HCHO adsorbed on amorphous Al2O3 with 7.2 OH per nm², coverage 0.90 per nm², intact / r2SCAN+rVV10 (remark: one small patch, and a learned potential made the glass; the surface is metastable, as it has a lower form; at best metastable, as a reacted form is lower in r2SCAN+rVV10) / min. d(O–Al), adsorbate O to surface Al: 2.02 angstrom / largest change in C-O bond length on adsorption: 0.020 angstrom / largest change in C-H bond length on adsorption: -0.011 angstrom
amorphous HfO2 surface bearing 6.7 OH groups per nm², tetrakis(dimethylamido)hafnium adsorbed on a full inhibitor layer of (dimethylamino)trimethylsilane (bound by SiMe3(NMe2) + H* → SiC3H9* + C2H7N; 2.5 per nm²), 1.19 nm² cell / transition-state theory on optB88-vdW//r2SCAN+rVV10 (remark: not checked against measurements; one patch of a glass that a learned potential made; with estimated vibrations) / activation energy for molecular desorption from the Arrhenius equation at 250 °C: 1.10 eV / log10 of the molecular desorption rate constant in s⁻¹ at 150 °C: 5.9 / log10 of the molecular desorption rate constant in s⁻¹ at 250 °C: 8.5 / log10 of the molecular desorption rate constant in s⁻¹ at 350 °C: 10.1
amorphous oxide with a metal composition of In:Ga:Zn = 1:3:6, O atom (neighbours Ga at 1.84 Å (which has 3 O), Ga at 1.93 Å (5 O), In at 2.14 Å (5 O); 5.65 Å from the defect) at an O vacancy holding one H (charge 0; as H on metal; the missing O was bonded to 1 Ga and 3 Zn; nearest metals Ga at 1.8 Å, Zn at 2.0 Å, Zn at 2.0 Å, Zn at 2.6 Å and In at 3.3 Å) / DFT (r2SCAN) (remark: a learned potential made the glass; this form is never the stable one in HSE06) / s-orbital spin population in the atom's PAW sphere: 0.006 electrons / p-projected spin density integrated over the atomic PAW sphere: 0.078 electrons
an adatom of H on free-standing monolayer InSe / rev-vdW-DF2 (remark: the same atoms are lower as another defect; not checked against measurements) / neutral defect formation energy referenced to H2 gas: 1.54 eV
Si–Si bond cleavage in the silicon cluster model Si(SiH3)2(OH)-SiH3 by OH⁻ in the presence of N(CH3)4⁺ in aqueous solution, 3 further explicit waters, etchant at 1 mol/L, its parts already together, associative path / ωB97M-V/C-PCM//B3LYP-D4 (remark: this method missed its lab check) / activation free energy at 25 °C (largest rise from the reactants or any earlier minimum): 48.0 kJ/mol / log10 of the Eyring rate constant per bond (s⁻¹) at 25 °C and 1 M preassociated etchant: 4.4
*BCl3 → *BCl2 + *Cl on Mo(321) predosed with boron to 23.4 atoms nm⁻², 1.11 nm² cell / harmonic transition-state theory on rev-vdW-DF2 (remark: this method missed its lab check on clean surfaces' barriers; the surface itself rearranges; the layer rearranges into a lower form than its reference; an adsorbed state may be short-lived; the layer has a lower arrangement that the search missed; the saddle has no imaginary mode on a rigid slab; counts from the reactant's rearranged layer) / log10 kf(200 °C) in s⁻¹: 12.4 / log10 kf(300 °C) in s⁻¹: 12.5 / log10 kf(400 °C) in s⁻¹: 12.5
atomic Br adsorbed on Mo/Si-terminated tetragonal MoSi2(110) / rev-vdW-DF2 / vibrational zero-point energy change accompanying adsorption: 0.02 eV / Bader net charge Q_ads: -0.51 e / work function change upon adsorption at one adsorbate per 1.25 nm²: 0.42 eV / highest harmonic vibrational frequency of the adsorbate: 167 1/cm
InGaZnO4 in a low-density amorphous state at 5.24 g/cm³, O atom (bonded to 1 In, 1 Ga and 1 Zn; 2.85 Å from the defect) at an O vacancy holding two H (charge +2; as one H on metal and a hydroxyl; the missing O was bonded to 2 Ga and 1 Zn; nearest metals Ga at 1.7 Å, Ga at 1.9 Å, In at 4.0 Å, Ga at 4.0 Å and Zn at 4.2 Å) / LAK on r2SCAN geometries (remark: such values missed their lab check; a learned potential made the glass) / ¹⁷O quadrupolar coupling constant C_Q: 4.76 MHz